Task: estimate the DFT (LDA) result for the point defect In_Hg in AgHg2GaSe4 [#121] (1 of 8 replaced) (remark: doubtful: it includes the strain energy of another functional's geometry).
Answer: substitution energy E_sub -0.22 eV

Q: What does r²SCAN+D3(BJ) give for the point defect Ga_Zn in β-zinc oxalate (1 of 6 replaced)?
A: The substitution energy E_sub is 1.16 eV.

Q: What does DFT-HSE06 give for the point defect Sn_V in NaCaVO4 [#63] (1 of 4 replaced)?
A: The substitution energy E_sub is 7.69 eV.

Q: What does DFT-PBEsol give for the point defect Ge_Te in beryllium telluride [#216] (1 of 27 replaced) (remark: doubtful)?
A: The substitution energy E_sub is 3.19 eV.

Q: What does PET-OMat-S (machine-learned potential) give for the point defect Al_Fe in ScMnFe4 [#216] (1 of 16 replaced)?
A: The substitution energy E_sub is -0.52 eV.

Task: estimate the r²SCAN+SOC result for the point defect P_As (site 3 of 7) in In6GaAs7 [#8] (1 of 21 replaced).
Answer: substitution energy E_sub 0.04 eV

Task: estimate the DFT-r2SCAN result for the point defect Cd_Ga in YPd5Ga [#123] (1 of 4 replaced).
Answer: substitution energy E_sub 1.89 eV

Task: estimate the SevenNet-0+D3(BJ) (machine-learned potential) result for the point defect Nb_Ti in 1T-titanium disulfide [#164] (1 of 9 replaced).
Answer: substitution energy E_sub 1.01 eV

Q: What does AM05 give for the point defect Cu_Mg in Mg3RhPd2Ga3 [#189] (1 of 9 replaced) (remark: doubtful: it includes the strain energy of another functional's geometry)?
A: The substitution energy E_sub is 0.84 eV.

Task: estimate the vdW-DF-cx result for the point defect As_Zn in hexagonal zinc metatitanate (1 of 8 replaced) (remark: doubtful: it includes the strain energy of another functional's geometry).
Answer: substitution energy E_sub 3.66 eV

Task: estimate the SevenNet-0 (machine-learned potential) result for the point defect Ga_In (next to 2 N and 2 P) in In3NP2 [#119] (1 of 15 replaced).
Answer: substitution energy E_sub -0.47 eV

Task: estimate the SevenNet-0 (machine-learned potential) result for the point defect Be_Si (4-fold site) in BaSi4O9 [#188] (1 of 8 replaced).
Answer: substitution energy E_sub 4.96 eV

Task: estimate the DFT-HSE06 result for the point defect Ta_Nb (14-fold site) in Nb6CP2 [#12] (1 of 18 replaced) (remark: doubtful: it includes the strain energy of another functional's geometry).
Answer: substitution energy E_sub 0.05 eV

Task: estimate the rev-vdW-DF2 result for the point defect Zn_Se (site 2 of 2) in γ-gallium selenide [#160] (1 of 14 replaced).
Answer: substitution energy E_sub 3.19 eV

Q: What does SCAN+rVV10 give for Ge substituting for Bi (site 2 of 4) in SrLa2Bi9 [P4/mmm] (1 in 18) (remark: doubtful: it includes the strain energy of another functional's geometry)?
A: The substitution energy E_sub is 0.50 eV.

Task: estimate the DFT-r2SCAN result for the point defect Mg_Si in SrSi2-type barium disilicide (1 of 16 replaced).
Answer: substitution energy E_sub 0.54 eV

Q: What does DFT-r2SCAN give for the point defect Al_Zn (site 2 of 4) in ordered Cd0.125Hg0.375Zn0.5S [#156] (1 of 12 replaced)?
A: The substitution energy E_sub is 0.45 eV.

Q: What does PET-MAD-S 1.6 (machine-learned potential) give for Pb substituting for Sn in L12 Ni3Sn [Pm-3m] (1 in 8)?
A: The substitution energy E_sub is 1.34 eV.

Task: estimate the DFT-r2SCAN result for the point defect Mn_Zn in chalcopyrite zinc tin arsenide [#122] (1 of 8 replaced).
Answer: substitution energy E_sub 0.13 eV

Q: What does r²SCAN-L give for the point defect Y_Zr in ZrPdSi [#62] (1 of 8 replaced) (remark: doubtful: it includes the strain energy of another functional's geometry)?
A: The substitution energy E_sub is 0.23 eV.

Task: estimate the PET-MAD-S 1.6 (machine-learned potential) result for P substituting for C (next to 1 Cr and 5 Mo) in Mo5CrC6 [Imm2] (1 in 12).
Answer: substitution energy E_sub 0.45 eV

Q: What does DFT (LDA) give for the point defect C_O (6-fold site) in barium zirconate [#140] (1 of 24 replaced) (remark: doubtful: it includes the strain energy of another functional's geometry)?
A: The substitution energy E_sub is 9.98 eV.

Task: estimate the rMS-RPBEl result for the point defect Al_Si in Pt5AgSi [#123] (1 of 4 replaced) (remark: doubtful: it includes the strain energy of another functional's geometry).
Answer: substitution energy E_sub 0.37 eV

Task: estimate the DFT-HSE06 result for the point defect Pb_Sb in TiPd5Sb [#123] (1 of 4 replaced).
Answer: substitution energy E_sub 0.51 eV

Q: What does DFT-PBEsol give for Gd substituting for Ta in LaTaO4 [Cmc21] (1 in 4)?
A: The substitution energy E_sub is 3.17 eV.

Task: estimate the DFT-HSE06 result for the point defect Zn_Sn (next to 6 In and 6 Sn) in In7Sn5 [#25] (1 of 15 replaced).
Answer: substitution energy E_sub 0.13 eV

Task: estimate the AM05 result for Hg substituting for In in InGa3Al2As6 [P1] (1 in 4) (remark: doubtful: it includes the strain energy of another functional's geometry).
Answer: substitution energy E_sub 0.65 eV

Task: estimate the DFT-HSE06 result for the point defect S_Se (5-fold site) in KZrSe2F [#11] (1 of 16 replaced) (remark: doubtful: it includes the strain energy of another functional's geometry).
Answer: substitution energy E_sub -0.22 eV

Task: estimate the SCAN+rVV10 result for the point defect Nb_Ga (site 2 of 2) in beta-gallium(III) selenide (1 of 12 replaced) (remark: doubtful: it includes the strain energy of another functional's geometry).
Answer: substitution energy E_sub 1.02 eV

Q: What does DFT-r2SCAN give for the point defect Rh_Ir (next to 6 Gd and 3 In) in GdIrIn [#157] (1 of 9 replaced)?
A: The substitution energy E_sub is -0.06 eV.

Task: estimate the rVV10 result for the point defect Lu_W in 2H-tungsten diselenide [#194] (1 of 8 replaced) (remark: doubtful).
Answer: substitution energy E_sub -0.20 eV

Q: What does r²SCAN+SOC give for the point defect Hf_Nb (site 2 of 2) in Ta3Nb2Mo2P7 [#156] (1 of 6 replaced) (remark: doubtful: it includes the strain energy of another functional's geometry)?
A: The substitution energy E_sub is -0.21 eV.